ωB97M-V//ωB97X-D3(BJ) run on gaseous SnMe2(OMe), name: methoxodimethyltin finished: Sn 5p AO contribution to the excess-electron MO (optimized anion) = 49 %, Sn 5s AO contribution to the excess-electron MO (optimized anion) = 24 %, C 2p AO contribution to the excess-electron MO (optimized anion) = 17 %, H 1s AO contribution to the excess-electron MO (optimized anion) = 5 %, root-mean-square orbital radius r_rms of the excess electron (relaxed anion) = 2.0 angstrom